Computed values

* V2MoO8 (150) [Cmm2], terminated by a half-occupied layer of O over O, from the bulk band edges: r²SCAN+rVV10 ionization potential 8.60 eV
* beta-Si3N4 [P63/m], C on Si's site next to interstitial O: HSE (remark: C_Si–O_i can rearrange into a lower defect; the host may rearrange around O_i(-2)) binding energy (positive if they attract) (Fermi level at mid-gap) 1.15 eV